Q: What does LC-ωPBE-D3(BJ)/SMD//B3LYP-D4 give for the aqueous cleavage of the Si-O bond of Si(OSiH3)2(CH3)-OSiH3 (a cluster model of a low-k organosilicate) by H2O2 (keeping its O-O bond) (3 further explicit waters, etchant at 1 mol/L, associative path) (remark: this method missed its lab check; in ωB97M-V/SMD it lies below a neighboring minimum, so is no barrier from that side)?
A: The G(TS1) − ΣG(isolated reactants) at 25 °C (Si–O bond formation and 2 H transfers) is 108.5 kJ/mol and the ΔG(TS2, Si–O cleavage + 2 H transfers) vs. separated reactants at 25 °C is 105.9 kJ/mol.

Task: estimate the ωB97M-V/SMD//B3LYP-D4 result for the cleavage of the Si–Si bond in the Si cluster model SiF3-SiH3 by aqueous HF2⁻ (3 further explicit waters, etchant at 1 mol/L, associative path) (remark: this method missed its lab check; in ωB97M-V/SMD it lies below a neighboring minimum, so is no barrier from that side).
Answer: Gibbs free energy of the first transition state (Si-F bond formation) relative to the separated reactants at 25 °C 12.6 kJ/mol

Q: What does ωB97M-V/C-PCM//B3LYP-D4 give for the aqueous oxidation of the Ge-H bond of Ge(SiH3)2(OH)-H (a cluster model of SiGe) by HO2⁻ (3 further explicit waters, etchant at 1 mol/L, multistep oxidation) (remark: this method missed its lab check; no saddle was found, so a constrained structure stands in for it)?
A: The Gibbs free energy of the first transition state (Ge-O bond formation) relative to the separated reactants at 25 °C is 28.0 kJ/mol.

Q: What does ωB97M-V/C-PCM//B3LYP-D4 give for the aqueous cleavage of the Ge-Si bond of Ge(SiH3)3-SiH3 (a cluster model of SiGe) by OH⁻ (3 further explicit waters, etchant at 1 mol/L, direct path with no adduct) (remark: this method missed its lab check; in ωB97M-V/SMD it lies below a neighboring minimum, so is no barrier from that side)?
A: The Gibbs free energy of the first transition state (Ge-O bond formation and Ge-Si bond cleavage) relative to the separated reactants at 25 °C is 129.2 kJ/mol.

Task: estimate the ωB97M-V/C-PCM//B3LYP-D4 result for the aqueous cleavage of the Si-O bond of Si(OSi(OH)3)2F-OSi(OH)3 (a cluster model of SiO2) by water (3 further explicit waters, in pure water, associative path) (remark: this method missed its lab check; in ωB97M-V/SMD it lies below a neighboring minimum, so is no barrier from that side).
Answer: Gibbs free energy of the first transition state (Si-O bond formation) relative to the separated reactants at 25 °C 42.9 kJ/mol

Q: What does LC-ωPBE-D3(BJ)/SMD//B3LYP-D4 give for the aqueous cleavage of the Si-Si bond of SiH2(OH)-SiH2OH (a cluster model of silicon) by water (3 further explicit waters, in pure water, associative path) (remark: this method missed its lab check; in ωB97M-V/SMD it lies below a neighboring minimum, so is no barrier from that side)?
A: The G(TS1) − ΣG(isolated reactants) at 25 °C (Si–O bond formation and 2 H transfers) is 85.6 kJ/mol.

Q: What does DLPNO-CCSD(T)/CBS//B3LYP-D4 plus ωB97M-V/SMD solvation give for the cleavage of the Si–O bond in SiH3-OH by aqueous HF (3 further explicit waters, etchant at 1 mol/L, associative path) (remark: this method missed its lab check; in ωB97M-V/SMD it lies below a neighboring minimum, so is no barrier from that side)?
A: The G(TS1) − ΣG(isolated reactants) at 25 °C (Si–F bond formation and 2 H transfers) is 65.8 kJ/mol and the ΔG‡ of TS2 (2 H transfers) measured from the separated reactants at 25 °C is 63.5 kJ/mol.

Q: What does ωB97M-V/SMD//B3LYP-D4 give for Ge-Ge bond cleavage by F⁻ in the germanium cluster model Ge(OH)3-GeH3 in water (3 further explicit waters, etchant at 1 mol/L, associative path) (remark: this method missed its lab check; in ωB97M-V/SMD it lies below a neighboring minimum, so is no barrier from that side)?
A: The Gibbs free energy of the first transition state (Ge-F bond formation) relative to the separated reactants at 25 °C is 32.7 kJ/mol.

Q: What does ωB97M-V/SMD//B3LYP-D4 give for aqueous Si–O bond cleavage by H2O, assisted by H3PO4, in the low-k organosilicate model cluster Si(CH3)2(OH)-OSi(OH)3 (3 further explicit waters, etchant at 1 mol/L, associative path) (remark: this method missed its lab check; in ωB97M-V/SMD it lies below a neighboring minimum, so is no barrier from that side)?
A: The Gibbs free energy of the first transition state (Si-O bond formation and H transfer) relative to the separated reactants at 25 °C is 98.6 kJ/mol and the ΔG‡ of the second TS (Si–O scission with H transfer, 25 °C) measured from the separated reactants is 100.1 kJ/mol.

Q: What does PBE0-D3(BJ)/SMD//B3LYP-D4 give for aqueous-phase Si–H bond breaking induced by the OH⁻ ion in the Si native-oxide model cluster Si(OSiH3)(SiH3)2–H (3 further explicit waters, etchant at 1 mol/L, associative path) (remark: this method missed its lab check; in ωB97M-V/SMD it lies below a neighboring minimum, so is no barrier from that side)?
A: The Gibbs free energy of the first transition state (Si-O bond formation and H transfer) relative to the separated reactants at 25 °C is 36.9 kJ/mol.

Task: estimate the ωB97M-V/SMD//B3LYP-D4 result for the aqueous cleavage of the Si-N bond of SiF3-NHSiH3 (a cluster model of silicon nitride) by NH2OH (by its O) (3 further explicit waters, etchant at 1 mol/L, associative path) (remark: this method missed its lab check; no saddle was found, so a constrained structure stands in for it).
Answer: Gibbs free energy of the first transition state (Si-O bond formation) relative to the separated reactants at 25 °C 25.5 kJ/mol

Q: What does r2SCAN-D4/SMD//B3LYP-D4 give for Ge–H bond scission by OH⁻(aq) in the SiGe model cluster GeH2(SiH3)–H (3 further explicit waters, etchant at 1 mol/L, direct path with no adduct) (remark: this method missed its lab check; no saddle was found, so a constrained structure stands in for it)?
A: The Gibbs free energy of the first transition state (Ge-O bond formation and Ge-H bond cleavage) relative to the separated reactants at 25 °C is 119.2 kJ/mol.

Q: What does r2SCAN-D4/SMD//B3LYP-D4 give for the aqueous cleavage of the Si-Si bond of SiH(SiH3)F-SiH3 (a cluster model of silicon) by water (3 further explicit waters, in pure water, associative path) (remark: this method missed its lab check; in ωB97M-V/SMD it lies below a neighboring minimum, so is no barrier from that side)?
A: The G(TS1) − ΣG(isolated reactants) at 25 °C (Si–O bond formation and 2 H transfers) is 52.8 kJ/mol.

Q: What does r2SCAN-D4/SMD//B3LYP-D4 give for HO2⁻-driven oxidation in aqueous medium of the Si–Ge bond in a cluster mimicking SiGe beneath a native oxide film (Si(OSiH3)2(GeH3)-GeH3) (3 further explicit waters, etchant at 1 mol/L, multistep oxidation) (remark: this method missed its lab check; no saddle was found, so a constrained structure stands in for it)?
A: The Gibbs free energy of the first transition state (Si-O bond formation) relative to the separated reactants at 25 °C is 32.7 kJ/mol.

Q: What does ωB97M-V/SMD//B3LYP-D4 give for the wet-etch step in which aqueous OH⁻ breaks the Si-O bond of the SiO2 cluster model Si(OSiH3)2F-OSiH3 (3 further explicit waters, etchant at 1 mol/L, associative path) (remark: this method missed its lab check; no saddle was found, so a constrained structure stands in for it)?
A: The Gibbs free energy of the first transition state (Si-O bond formation) relative to the separated reactants at 25 °C is 42.0 kJ/mol.

Task: estimate the ωB97M-V/C-PCM//B3LYP-D4 result for the Si-H oxidation step for SiGe in aqueous PAA (peracetic acid) modeled with the SiH2(GeH3)-H cluster (3 further explicit waters, etchant at 1 mol/L, multistep oxidation) (remark: this method missed its lab check; in ωB97M-V/SMD it lies below a neighboring minimum, so is no barrier from that side).
Answer: G(TS1) − ΣG(isolated reactants) at 25 °C (Si–O bond formation and 2 H transfers) 89.6 kJ/mol

Task: estimate the LC-ωPBE-D3(BJ)/SMD//B3LYP-D4 result for the aqueous cleavage of the Ti-N bond of Ti(OOH)(OH)2-NHTi(OH)3 (a cluster model of titanium nitride in peroxide) by HO2⁻ (keeping its O-O bond) (3 further explicit waters, etchant at 1 mol/L, a path on which the metal first binds the new group) (remark: this method missed its lab check; no saddle was found, so a constrained structure stands in for it; includes the metal's uptake of water; the metal may hold too few waters; forms with a further bridge, which can be much lower, were left out).
Answer: Gibbs free energy of the first transition state (Ti-O bond formation) relative to the separated reactants at 25 °C -32.0 kJ/mol

Task: estimate the LC-ωPBE-D3(BJ)/SMD//B3LYP-D4 result for Si-Si bond oxidation by H2O2 in water (silicon cluster model Si(SiH3)3-SiH3) (3 further explicit waters, etchant at 1 mol/L, multistep oxidation) (remark: this method missed its lab check; in ωB97M-V/SMD it lies below a neighboring minimum, so is no barrier from that side).
Answer: G(TS1) − ΣG(isolated reactants) at 25 °C (Si–O bond formation and 2 H transfers) 104.6 kJ/mol

Task: estimate the ωB97M-V/SMD//B3LYP-D4 result for the wet-etch step in which aqueous OH⁻ breaks the Ge-Si bond of the SiGe cluster model GeH(GeH3)2-SiH3 (3 further explicit waters, etchant at 1 mol/L, direct path with no adduct) (remark: this method missed its lab check; no saddle was found, so a constrained structure stands in for it).
Answer: Gibbs free energy of the first transition state (Ge-O bond formation and Ge-Si bond cleavage) relative to the separated reactants at 25 °C 116.5 kJ/mol

Task: estimate the ωB97M-V/SMD//B3LYP-D4 result for the aqueous cleavage of the Si-N bond of Si(NHSiH3)3-NH2 (a cluster model of silicon nitride) by water (helped by NH4⁺) (3 further explicit waters, etchant at 1 mol/L, associative path) (remark: this method missed its lab check; the vibrations don't confirm a saddle).
Answer: Gibbs free energy of the first transition state (Si-O bond formation and H transfer) relative to the separated reactants at 25 °C 56.4 kJ/mol

Task: estimate the r2SCAN-D4/SMD//B3LYP-D4 result for the aqueous cleavage of the Si-Br bond of SiH(SiH3)2-Br (a cluster model of silicon after a halogen's etch) by water (3 further explicit waters, in pure water, associative path) (remark: this method missed its lab check; no saddle was found, so a constrained structure stands in for it).
Answer: Gibbs free energy of the first transition state (Si-O bond formation) relative to the separated reactants at 25 °C 22.9 kJ/mol

Q: What does ωB97M-V/C-PCM//B3LYP-D4 give for the Si–Br bond-breaking reaction in water between HF and the SiH2(SiH3)–Br cluster model of halogen-etched Si (3 further explicit waters, etchant at 1 mol/L, associative path) (remark: this method missed its lab check; in ωB97M-V/SMD it lies below a neighboring minimum, so is no barrier from that side)?
A: The G(TS1) − ΣG(isolated reactants) at 25 °C (Si–F bond formation and 2 H transfers) is 33.6 kJ/mol.

Task: estimate the ωB97M-V/C-PCM//B3LYP-D4 result for Si–H bond cleavage in Si(SiH3)3-H (Si cluster model) by H2O in aqueous solution (3 further explicit waters, in pure water, associative path) (remark: this method missed its lab check; in ωB97M-V/SMD it lies below a neighboring minimum, so is no barrier from that side).
Answer: G(TS1) − ΣG(isolated reactants) at 25 °C (Si–O bond formation and 2 H transfers) 130.8 kJ/mol

Task: estimate the ωB97M-V/C-PCM//B3LYP-D4 result for Ga–As oxidation by H2O2(aq) in GaAs modeled as the Ga(OH)2(H2O)-AsH2 cluster (2 further explicit waters, etchant at 1 mol/L, multistep oxidation) (remark: this method missed its lab check; probably too high, as this functional overestimates saddles with a long O-O bond; includes the metal's uptake of water; the metal may hold too few waters).
Answer: Gibbs energy of the first transition state relative to the separated reactants (As-O forms, O-O breaks and 2 H transfers, 25 °C) 103.3 kJ/mol